Computed values

compound & space group & case & functional & e²qQ/h for ¹¹B [MHz] & η & atomic spin population (Voronoi partitioning) [electrons] & PAW-sphere s spin population of the atom [electrons] & integrated p spin density inside the atomic PAW sphere [electrons] \\
\hline
zinc-blende boron nitride & - & B-site Be complexed with B-site Be, charge -1, spin 1/2, about C2v symmetry, nucleus: B with 4 N at 1.53 to 1.57 Å, 2.95 Å from the atom with the most spin, mean of 4 alike & HSE & -0.44 & 0.13 & -0.004 & -0.001 & -0.003 \\
3C-SiC & F-43m & B on C's site next to B on C's site, 3C polytype, charge -1, spin 1/2, about C2v symmetry, nucleus: B with 4 Si at 1.92 to 1.97 Å, part of the defect and with the most spin, mean of 2 alike & HSE & 1.47 & 0.21 & 0.240 & 0.010 & 0.140 \\